Calculated properties

ωB97X-D3(BJ) run on gas-phase protonolysis TS for GaF3 + CH3C(O)OH → Ga(CH3C(O)O)F2 + HF, on the singlet potential energy surface finished: d(Ga–F) of the breaking bond = 2.14 Å, bond order (Mayer) of the Ga–F bond undergoing cleavage = 0.31, d(H–O) of the breaking bond = 1.70 Å, bond order (Mayer) of the H–O bond undergoing cleavage = 0.06, length of the forming Ga–O bond = 1.91 Å, Mayer bond order of the developing gallium–oxygen bond = 0.96
ωB97X-D3(BJ) run on bimolecular gas-phase abstraction step GeH3 + GaF3 → GeH3F + GaF2 finished: internuclear separation of the reacting Ga–F bond in the first reactant = 1.73 Å, Mayer bond order (MBO) of the reactive Ga–F bond in the first reactant = 1.06, Hirshfeld charge of Ga in the first reactant = 0.83 e